MnPSe3 (R-3), at 2 GPa | DFT-LDA | total magnetic moment per atom 0.00 μB/atom
FeMnNa2F6 (No. 12) | HSE03 (remark: not the ground state) | total magnetic moment per atom 0.90 μB/atom
Co3Zn2 (R-3m), spins alternating (11-20) planes | DFT (PBE) | total magnetic moment per atom 0.00 μB/atom
Ni (Fm-3m) | DFT (PBEsol) | total magnetic moment per atom 0.64 μB/atom; vs measured: saturation moment per atom = 0.6 μB (bulk value)